Simulation summary

Co$_8$MgSc$_3$ in R3m, rhombohedral, (01$\bar{1}$5) face | DFT-r2SCAN | surface energy: 2.06 J/m2